{"formula": "α-AgF2", "sg": "Pbca", "case": "(001) surface, ending in F over Ag", "xc": "r²SCAN", "moment within spheres of topmost atoms (Ag) [μB]": 0.46}
{"formula": "Fe₃Ir₈ intermetallic", "sg": "C2/m, No. 12", "case": "(010) surface, outermost layer Fe₃Ir₈, subsurface Fe₃Ir₈", "xc": "r²SCAN", "moment within spheres of topmost atoms (Fe) [μB]": 3.34}
{"formula": "C₇H₆CuMo₂N₄O₇", "sg": "P1̄, No. 2", "case": "(011) surface, outermost layer O (out of OH₂), subsurface 2 H (out of OH₂) and N", "xc": "r2SCAN+rVV10", "moment within spheres of topmost atoms (Cu) [μB]": 0.60}
{"formula": "LiCa₃OsO₆ (lithium calcium osmium oxide)", "sg": "R3̄c, No. 167", "case": "(101̄1) surface, outermost layer a half layer of LiCa, subsurface O", "xc": "r²SCAN", "moment within spheres of topmost atoms (Os) [μB]": 1.12}
{"formula": "Li₂MnS₂O₈", "sg": "P2₁/c, No. 14", "case": "(011) surface, outermost layer O, subsurface Li, O, S and O", "xc": "r2SCAN+U", "moment within spheres of topmost atoms (Mn) [μB]": 4.19}
{"formula": "MnFeGa intermetallic", "sg": "Pnma, No. 62", "case": "(100) surface, outermost layer Mn, subsurface Fe", "xc": "r²SCAN", "moment within spheres of topmost atoms (Mn) [μB]": 3.86, "moment within spheres of topmost atoms (Fe) [μB]": 2.75}
{"formula": "Cs3CoCl5", "sg": "I4/mcm", "case": "(101) surface, ending in half a plane of Cl over Cl and Cs", "xc": "r2SCAN+U+rVV10", "moment within spheres of topmost atoms (Co) [μB]": 2.58}
{"formula": "Y2MgVO6", "sg": "P21/c", "case": "(010) surface, ending in 2 O over Y", "xc": "r2SCAN+U", "moment within spheres of topmost atoms (V) [μB]": 0.72}
{"formula": "FeCr2Te4", "sg": "C2/m", "case": "(20-1) surface, ending in Te over Cr", "xc": "r²SCAN", "moment within spheres of topmost atoms (Cr) [μB]": 3.36, "moment within spheres of topmost atoms (Fe) [μB]": 3.32}
{"formula": "YMnRuGe₂ (yttrium manganese ruthenium germanide)", "sg": "I4̄m2, No. 119", "case": "(001) surface, outermost layer a half layer of Y, subsurface Ge", "xc": "r²SCAN", "moment within spheres of topmost atoms (Mn) [μB]": 3.35}
{"formula": "YCrB4", "sg": "Pbam", "case": "(010) surface, ending in 2 B over Y", "xc": "r²SCAN", "moment within spheres of topmost atoms (Cr) [μB]": 1.43}
{"formula": "NpSi (neptunium silicide)", "sg": "Cmcm, No. 63", "case": "(001) surface, outermost layer Si, subsurface 2 Np", "xc": "r²SCAN", "moment within spheres of topmost atoms (Np) [μB]": 3.79}